aluminum antimonide AlSb, F-on-Sb substitution, Δμ_i = 0 for all elements, relative to the elemental phases by r2SCAN+rVV10 with HSE06 band edges (remark: not checked against measurements) -> formation energy (E_F = E_g/2) -1.56 eV, energetically most favorable charge state, Fermi level halfway between VBM and CBM 0.00 e
B₄C (space group #8), N-on-C substitution, substitutional 2a site bonded to 4 B, mean bond length at the site 1.56 Å, atoms exchanged with the pure elemental phases by DFT-HSE06 (remark: not checked against measurements) -> formation energy (E_F = E_g/2) -0.28 eV, energetically most favorable charge state, Fermi level halfway between VBM and CBM 1 e, formation energy (charge +1, Fermi level at VBM) -2.18 eV, formation energy (charge -1, Fermi level at VBM) 3.09 eV
indium phosphide InP, C-on-P substitution, Δμ_i = 0 for all elements, relative to the elemental phases by rev-vdW-DF2 with HSE06 band edges (remark: not checked against measurements) -> formation energy (E_F = E_g/2) 2.75 eV, energetically most favorable charge state, Fermi level halfway between VBM and CBM -1 e
wurtzite GaN (space group P63mc), Si on N's site, with the pure elements as reservoirs by rev-vdW-DF2 with HSE06 band edges (remark: not checked against measurements) -> formation energy (E_F = E_g/2) 5.90 eV, energetically most favorable charge state, Fermi level halfway between VBM and CBM 0.00 e
hexagonal BN, Ca-on-B substitution, Δμ_i = 0 for all elements, relative to the elemental phases by r2SCAN+rVV10 with HSE06 band edges (remark: not converged with the cell's size; not checked against measurements) -> formation energy (E_F = E_g/2) 5.32 eV, energetically most favorable charge state, Fermi level halfway between VBM and CBM -1 e
orthorhombic GeSe, H-on-Se substitution, Δμ_i = 0 for all elements, relative to the elemental phases by DFT-HSE06 (remark: not checked against measurements) -> formation energy (E_F = E_g/2) 2.17 eV, energetically most favorable charge state, Fermi level halfway between VBM and CBM 1 e, formation energy (charge +1, Fermi level at VBM) 1.49 eV, formation energy (charge -1, Fermi level at VBM) 3.03 eV
gallium antimonide GaSb, B-on-Sb substitution, Δμ_i = 0 for all elements, relative to the elemental phases by DFT-HSE06 (remark: an unsure finite-size correction; not checked against measurements) -> formation energy (E_F = E_g/2) 1.82 eV, energetically most favorable charge state, Fermi level halfway between VBM and CBM -2 e, formation energy (charge -2, Fermi level at VBM) 2.70 eV
anatase TiO2 (space group I41/amd), interstitial Mn, with the pure elements as reservoirs by r2SCAN with HSE06 band edges (remark: a lower state may be missing; not checked against measurements) -> formation energy (E_F = E_g/2) -4.10 eV, energetically most favorable charge state, Fermi level halfway between VBM and CBM 3 e